orthorhombic CuAlCrO4 in Imma was studied in r2SCAN+U, where its formation energy equals -2.3 eV per atom.
Within DFT (r2SCAN), a (21-30) slab of hexagonal Ti2CuZn3 in P6_3/mmc is found to have a specific surface energy of 1.8 J m⁻².
orthorhombic Zn2MoO5 in Ama2 was studied in DFT (r2SCAN), where its formation energy equals -1.8 eV per atom.
Within DFT (PBEsol), cubic Zr3V3C in Fd-3m is found to have a volumetric mass density of 6.59 g/cm^3, a decomposition energy (negative if stable) of 78 meV atom⁻¹ and a D(EF) of 1.00 per eV per atom.